When a vacancy of Ge in rutile GeO2 (P42/mnm) (charge -2, spin 1, about Ci symmetry, nucleus: Ge with 6 O at 1.87 to 1.94 Å, 3.27 Å from the atom with the most spin, mean of 2 alike) is calculated with DD-PBE0 on HSE06 geometries (remark: the isotropic part lacks core polarization), the isotropic ⁷³Ge hyperfine coupling a is 0.68 MHz and the axial ⁷³Ge hyperfine coupling b (A∥ = a + 2b) is -0.04 MHz.
When the divacancy (V_Ge–V_Ge) in germanium-I (at the measured lattice, charge -1, spin 1/2, about Cs symmetry, nucleus: Ge with 4 Ge at 2.45 to 2.50 Å, 2.5 Å from the atom with the most spin, mean of 2 alike, the higher in isotropic coupling's size of 2 such) is calculated with PBEsol on HSE06 geometries (remark: this charge is never the stable one; another electronic state than HSE06's; may be spin-contaminated; the isotropic part lacks core polarization), the isotropic ⁷³Ge hyperfine coupling a is -11.2 MHz and the axial ⁷³Ge hyperfine coupling b (A∥ = a + 2b) is -1.99 MHz.
When the vacancy-H pair (V_Si–H_i) in zinc-blende Si0.5Ge0.5 (F-43m) (an ordered alloy, charge -2, spin 1/2, about Cs symmetry, nucleus: Ge with 4 Si at 2.41 to 2.43 Å, 4.17 Å from the atom with the most spin, mean of 2 alike) is calculated with PBEsol on HSE06 geometries (remark: the isotropic part lacks core polarization), the isotropic ⁷³Ge hyperfine coupling a is -5.72 MHz and the axial ⁷³Ge hyperfine coupling b (A∥ = a + 2b) is -1.45 MHz.